Mg1 Pb2 Sn1 Te4 in P4mm; r2SCAN meta-GGA; calculated Eg 0.41 eV
ordered CdSnS1.5Se0.5 in R3m; r2SCAN meta-GGA; calculated Eg 0.20 eV
B2 N1 P1 in R3m, ε_biax = +1.5% in the (10-10) plane; GW (G₀W₀@HSE06); calculated Eg 1.21 eV
At1 Hf1 N1 in Pmmn; optB88-vdW; calculated Eg 1.23 eV
F8 Si1 Sr2 in C2/m, [001] axis strained uniaxially by +3%; r2SCAN meta-GGA; calculated Eg 7.50 eV
B2 Cu1 Fe1 in Imm2; HSE06 hybrid DFT; calculated Eg 0.00 eV
RbTlIn2Cl4 in P2/m, +3.6% biaxial strain in the (010) plane, other dimensions held; HSE06 hybrid DFT; calculated Eg 3.13 eV
Ni6 Ta1 V1 in Cmmm, [100] axis strained uniaxially by +2%; HISS; calculated Eg 0.00 eV
InBi (indium bismuthide) in P42/mnm, at the lattice parameters of InSb; DFT (PBEsol); calculated Eg 0.00 eV
L12 TiPd3 in Pm-3m, ε_biax = +1.5% in the (111) plane; HSE06 hybrid DFT; calculated Eg 0.00 eV
diamond (carbon), under +3% shear between [110] and [001]; DFT-LDA; calculated Eg 4.06 eV; vs experimental value: unstrained C (diamond, Fd-3m): band gap 5.45 eV
In2 N1 P1 in P3m1, ε_biax = +1.5% in the (0001) plane; HSEsol; calculated Eg 0.00 eV
Ni1 Si1 Sr1 in P4/nmm, ε_biax = +0.5% in the (001) plane; HSE06 hybrid DFT; calculated Eg 0.00 eV
NbAg in P4/nmm; HISS; calculated Eg 0.00 eV
ordered Zr0.25Ti0.5Hf0.25O2 in Cmmm; HSE06 hybrid DFT; calculated Eg 3.75 eV
Al2 In1 N1 P2 in Imm2; HSE06 hybrid DFT; calculated Eg 1.81 eV